Calculated properties

r²SCAN predicts that a (0001)-oriented surface of hexagonal WRu7 (P-6m2) (remark: on the WRu3 side of (0001), with the saddle 0.13 eV below the gas) has a dissociative adsorption barrier of gas-phase H2O (r2SCAN) of 0.00 eV.
r2SCAN+rVV10 predicts that orthorhombic MgAlSbTe (Pmn21) has an electron effective mass in the lightest direction of 0.25 mₑ, a largest principal value of the conduction-band effective mass tensor of 0.60 mₑ, a CB to CB+1 separation ΔE at the CBM k-point of 0.33 eV, a minimum energy separation to the next conduction band for states near the CBM of 0.00 eV, an energy separation between the CBM and the opposite-spin conduction band edge of 0.00 eV and a hole effective mass in the lightest direction of 0.15 mₑ.
r2SCAN+rVV10 predicts that SnSe2 (C2/m) has a calculated density of 5.59 g cm⁻³, a cohesive energy per atom of 3.31 eV per atom and a D(EF) of 0.261 per eV per atom. When SnSe2 (P-3m1) is measured, the cohesive energy is 3.03 eV per atom (heats of formation). When SnSe2 (trigonal, P-3m1) is measured, the density is 6.01 g/cm³.
r2SCAN+U predicts that triclinic Ca4Ni4MnO3(PO4)(P2O7)3 (P1) has a ΔEf of -2.49 eV per atom.
r²SCAN predicts that the neutral point defect V(O) in triclinic GdAl22O34 (P-1) has a total magnetic moment change ΔM upon vacancy formation of 0.00 Bohr magnetons.
r²SCAN predicts that cubic Rb2TlAsO3 (P213) has a net magnetic moment μ of 0.00 μ_B/atom.
r2SCAN+rVV10 gives triclinic (H2S)(As4S4) (P-1) (no spin) a ΔEf of -0.16 eV per atom.
DD-RSH-CAM with spin-orbit coupling predicts that cubic ordered In0.75Al0.25As (P-43m) has a computed DD-RSH-CAM direct–fundamental gap difference Eg,dir − Eg of 0.00 eV.
GGA-PBEsol predicts that a (130)-oriented surface of orthorhombic Pt3Bi2Sb (Cmcm) has a γ_surf of 0.71 J/m².
r²SCAN predicts that cubic Zr2Fe3Ni (P-43m) has a computed band gap of 0.00 eV.
r2SCAN+U+rVV10 gives VO[BO2F(OH)] (P212121) a ΔEf of -2.21 eV per atom.
r²SCAN gives Ti2Au2N (P-3m1) (remark: the magnetic order is undecided) a net magnetic moment μ of 0.05 μ_B/atom.
r²SCAN predicts that tetragonal RhTaO4 (I41md) has a calculated density of 8.58 g cm⁻³, an energy relative to competing phases of 12 meV/atom and a cohesive energy per atom of 6.31 eV per atom.
r²SCAN gives a (10-1)-oriented surface of triclinic Ca4TiN4 (P-1) a γ_surf of 1.14 J/m².
r²SCAN gives trigonal Co2Ir (P-3m1) a ΔEf of 0.09 eV per atom.
GGA-PBEsol gives the (001) surface of NiTe (P4/nmm) (no spin) a WF of 4.55 eV.
RPBE gives a (210)-oriented surface of orthorhombic ScNiAs (Pnma) (remark: on (210), N next to Sc, H to Ni and Sc) a dissociative adsorption barrier of gas-phase NH3 (RPBE) of 0.40 eV, a RPBE activation energy for NH3* dissociation of 1.20 eV, a NH3 dissociation TS energy (RPBE) of 0.4 eV and a RPBE dissociative adsorption energy of NH3 (adjacent fragments) of -0.43 eV.
r²SCAN predicts that monoclinic PdZr2N3 (P21/m) has a ΔEf of -1.27 eV per atom.
r²SCAN predicts that orthorhombic Rb2CuCl3 (Pnma) has a ΔEf of -1.69 eV per atom.
r²SCAN gives tetragonal Li3Co4Al5 (P4/mmm) (remark: the magnetic order is undecided) a highest magnetic moment on any atom of 0.78 Bohr magnetons, a volume magnetization μ0M of 0.00 T, an absolute value of the spin polarization at EF of 0.00 % and an energy gain of the FM state over the most stable alternative spin configuration of -3 meV per magnetic atom.
r2SCAN+rVV10 gives the (110) surface of HgZn2S3 (Cmc21) a semilocal IP of 6.05 eV and a semilocal EA of 4.46 eV.
r²SCAN predicts that orthorhombic TmV17B36 (Pmmm) has a cell volume per atom of 8.0 Å³/atom.
r2SCAN+rVV10 gives K4Na4Tl3InAl4F24 (P-43m) a net magnetic moment μ of 0.00 μ_B/atom.
GGA-PBEsol predicts that a (110)-oriented surface of tetragonal Mg2Zr3N5 (I4/mmm) has a WF of 2.85 eV.